DFT results

Task: estimate the HSE06 ΔSCF on r2SCAN+rVV10 geometries result for a C atom (in C9H17HfN2O3; bonded to H and 2 C; C-C 1.34 to 1.49 Å) of the adsorbed product of the step O-Hf(C5H5)(NMe2)2* + O3 → O-Hf(NMe2)2(C5H5O3)* (earlier: HfCp(NMe2)3 binds at O-H and loses NMe2 as HNMe2) on α-cristobalite SiO2(101) with 4.9 single silanols per nm² (coverage 0.61 per nm²) (remark: its lab check passed, but had no case like this; the product may have lower forms).
Answer: core-level C 1s binding energy (from the vacuum level of the adsorbate-free surface, calibrated to one measured line) 289.38 eV

Task: estimate the PBEsol ΔSCF on r2SCAN+rVV10 geometries result for a C atom (in C2H6N; bonded to 3 H and N; C-N 1.47 Å) of the adsorbed product of the step Ti(NMe2)4 → Ti(NMe2)3* + NMe2* on Ru(0001), with a quarter layer of O in hcp hollows (2×2) (coverage 0.99 per nm²) (remark: its lab check passed, but had no case like this; the product may have lower forms).
Answer: core-level C 1s binding energy (from the Fermi level, calibrated to one measured line) 285.23 eV